ordered CaAuIn$_{0.5}$Ga$_{1.5}$ [Cm] | r²SCAN | shortest Au–Ga distance 2.69 Å | shortest Ga–Ga distance 2.69 Å | shortest In–Ga distance 2.78 Å | shortest Ca–Au distance 3.00 Å
YCu2In [Pmma] | r²SCAN | shortest Cu–Cu distance 2.50 Å | shortest Cu–In distance 2.75 Å | shortest Y–Cu distance 2.78 Å
Na2CeMgSe4 [P2/m] | r²SCAN+rVV10 | shortest Mg–Se distance 2.79 Å | shortest Ce–Se distance 2.81 Å | shortest Na–Se distance 2.97 Å
Ba6Sr2RhPt [Fm-3m] | r²SCAN | shortest Ba–Rh distance 3.12 Å | shortest Ba–Pt distance 3.19 Å | shortest Ba–Sr distance 4.46 Å
Cu$_{2}$Au$_{8}$Zn$_{3}$ [Cmmm] | r²SCAN | shortest Cu–Au distance 2.58 Å | shortest Au–Zn distance 2.61 Å
BaCuPaSe$_{4}$ [P2$_{1}$/m] | r²SCAN+rVV10 | shortest Cu–Se distance 2.33 Å | shortest Pa–Se distance 2.74 Å | shortest Ba–Se distance 3.09 Å
C$_{8}$H$_{11}$Cl$_{2}$O$_{2}$PPd [P$\bar{1}$] | r²SCAN+rVV10 | shortest H–C distance 1.08 Å | shortest C–C distance 1.39 Å | shortest C–O distance 1.45 Å | shortest P–O distance 1.59 Å | shortest Pd–P distance 2.19 Å | shortest Pd–Cl distance 2.29 Å
YAg$_{5}$Al$_{2}$ [Immm] | r²SCAN | shortest Ag–Al distance 2.57 Å | shortest Y–Al distance 3.19 Å
Rh$_{5}$SnAs [P4/mmm] | r²SCAN | shortest Rh–As distance 2.46 Å | shortest Rh–Rh distance 2.76 Å | shortest Rh–Sn distance 2.76 Å
Fe$_{2}$ZrGe [Fm$\bar{3}$m] | r²SCAN | shortest Fe–Ge distance 2.64 Å | shortest Fe–Zr distance 2.64 Å
Y$_{3}$Rh$_{8}$Cu [R3m] | r²SCAN | shortest Rh–Rh distance 2.59 Å | shortest Rh–Cu distance 2.77 Å | shortest Y–Rh distance 2.93 Å
Sr2CeThN4 [P2/m] | r²SCAN | shortest Ce–N distance 2.46 Å | shortest Th–N distance 2.49 Å | shortest Sr–N distance 2.75 Å
MnCmTeO$_{6}$ [C2/c] | r²SCAN+U | shortest Te–O distance 1.89 Å | shortest Mn–O distance 1.94 Å | minimum Cm–O interatomic distance 2.35 Å
ordered Rb$_{0.875}$Na$_{0.125}$Si [Pa$\bar{3}$] | r²SCAN | shortest Si–Si distance 2.39 Å | shortest Na–Si distance 2.93 Å | shortest Rb–Si distance 3.51 Å
ordered Ba$_{0.5}$Sr$_{0.5}$Pt$_{4}$B [P6/mmm] | r²SCAN | shortest Pt–B distance 2.19 Å | shortest Pt–Pt distance 2.79 Å | shortest Sr–Pt distance 3.17 Å | shortest Ba–Pt distance 3.24 Å
Bi$_{2}$CuTiO$_{6}$ [P2$_{1}$/c] | r²SCAN | shortest Ti–O distance 1.95 Å | shortest Cu–O distance 1.97 Å | shortest Bi–O distance 2.23 Å
ordered Rb$_{1.5}$Na$_{0.5}$FeCl$_{4}$ [C2/m] | r²SCAN+U+rVV10 | shortest Fe–Cl distance 2.25 Å | shortest Na–Cl distance 2.67 Å | shortest Rb–Cl distance 3.12 Å
Gd3Co3Ga [Cmcm] | r²SCAN | shortest Co–Co distance 2.32 Å | shortest Co–Ga distance 2.49 Å | shortest Gd–Co distance 2.84 Å
Ti$_{12}$In$_{3}$Bi [Pmmm] | r²SCAN | shortest Ti–Ti distance 2.60 Å | shortest Ti–In distance 2.93 Å | shortest Ti–Bi distance 2.97 Å
Cs$_{5}$HI$_{4}$ [I4] | r²SCAN+rVV10 | shortest Cs–H distance 3.16 Å | shortest Cs–I distance 3.73 Å
Ni$_{2}$GaSeS$_{2}$ [P1] | r²SCAN | shortest Ni–S distance 2.19 Å | shortest Ga–S distance 2.27 Å | shortest Ni–Se distance 2.40 Å
SrNdIO6 [P-31c] | r²SCAN | shortest I–O distance 1.89 Å | shortest Nd–O distance 2.38 Å | shortest Sr–O distance 2.56 Å
Co$_{3}$Ga$_{7}$ [Im$\bar{3}$m] | r²SCAN | shortest Co–Co distance 2.42 Å | shortest Co–Ga distance 2.42 Å
Ta$_{2}$Zn$_{3}$Ge [P6$_{3}$/mmc] | r²SCAN | shortest Zn–Zn distance 2.37 Å | shortest Zn–Ge distance 2.57 Å | shortest Ta–Ge distance 2.88 Å